| crystal | space group | system | theory | result |
|---|---|---|---|---|
| Ti3InO | Cmcm | - | isotropic Eliashberg theory in r²SCAN | superconducting temperature by isotropic Eliashberg theory in r2SCAN, with any correction for spin-orbit coupling 0.0 K |
| cubic AcAs | Fm-3m, no. 225 | - | derived from AMSET without the carriers' screening of phonons (r²SCAN's bands fitted to HSE06's, with spin-orbit coupling), and from the phonons' Boltzmann equation (r²SCAN) | peak figure of merit with holes at 600 K for the lattice scaled from 300 K 0.2368 |
| rhombohedral CaHgO2 | R-3m, no. 166 | start: r²SCAN, carriers: electrons | G0W0 from r²SCAN, with spin-orbit coupling where it matters, averaged at 300 K, over all directions | mean electron mass by G0W0 0.646 mₑ |
| orthorhombic Sr3Ir | Cmcm, no. 63 | wavelength: 800, thickness: 10 | r2SCAN | least plasma energy over polarisations 2.05 eV; ratio of the second-greatest to the greatest of the three principal plasma energies 0.89; reflectance at 800 nm 49 %; plasmonic quality −ε1/ε2 at 800 nm 0.00; lightness L* 75; redness a* 0.00 |
| hexagonal CoRu3 | P63/mmc, no. 194 | - | r2SCAN | volume 12.8 Å³ per atom |
| orthorhombic AgPtPS2 | Cmc21, no. 36 | - | HSE06+D3 | theoretical least direct gap 1.44 eV; density 7.53 g/cm³; energy above competing phases 18 meV/atom |
| MgZn2BeO4 | I-42m | - | r2SCAN | density 4.57 g/cm³; energy above competing phases 76 meV/atom; cohesive energy 4.69 eV/atom |
| cubic Ta3Al2C | P4132, no. 213 | - | r2SCAN | ratio of the second-greatest to the greatest of the three principal plasma energies 1; share of sunlight that a flat surface absorbs 45 %; transmittance of daylight through a film 200 nm thick 0.00 %; plasmonic quality −ε1/ε2 at 555 nm 0.00; reflectance at 555 nm 53 %; contrast of the reflectance between polarisations at 555 nm 0 points |
| CaAl2O4 | P21/c | (110) surface | r2SCAN | surface energy 1.50 J/m² |
| trigonal BaBi2O6 | P-31m, no. 162 | - | HSE06, on the structure from r²SCAN, of the electrons alone, at long wavelengths | birefringence in HSE06 0.277; refractive index in HSE06 1.941 |
| orthorhombic Ru2Si(010) | Pnma, no. 62 | - | r²SCAN+rVV10 | surface energy 2.73 J/m² |
| Nb3Te4Se2 | C2/m | - | r²SCAN+rVV10 | volume 25.2 Å³ per atom |
| monoclinic Tl4As2O7 | C2/c, no. 15 | - | r²SCAN+rVV10 | volume 17.5 Å³ per atom |
| tetragonal TbAu2Si2 | I4/mmm, no. 139 | - | r2SCAN | shear modulus 51 GPa; Young's modulus 135 GPa |
| monoclinic LiNb3O8 | P21/c, no. 14 | - | r2SCAN | energy of formation -2.86 eV per atom |
| trigonal KInW2O8 | P-3m1, no. 164 | - | r2SCAN | bulk modulus 37 GPa |
| cubic Li2PtIn(110) | F-43m, no. 216 | - | PBEsol | surface energy 1.00 J/m² |
| Nb-1212 (Sr2GdCu2NbO8) | I4/mcm, no. 140 | - | r²SCAN+U | energy of formation -2.67 eV per atom |
| orthorhombic Ta2Ni3Se8 | Pbam, no. 55 | - | r2SCAN | shear modulus 25 GPa; Young's modulus 59 GPa |
| tetragonal Sr3Zr2O7(001) | I4/mmm, no. 139 | - | r2SCAN | ionization potential 4.53 eV |
| antiperovskite Mn3InN | Pm-3m | (111) surface | r2SCAN | surface energy 1.22 J/m² |
| monoclinic Ba2ZnO3 | C2/c, no. 15 | - | HSE06, of the electrons alone, at long wavelengths | birefringence 0.038; refractive index 1.944 |
| triclinic MgV2(AsO4)2F2 | P1, no. 1 | - | r²SCAN+U | energy of formation -2.26 eV per atom |
| Sc2Ge2O7 | P21/c | - | r²SCAN with the gap of HSE06, with independent particles | film's extinction coefficient k at 365 nm 0.00; film's refractive index n at 365 nm 1.92 |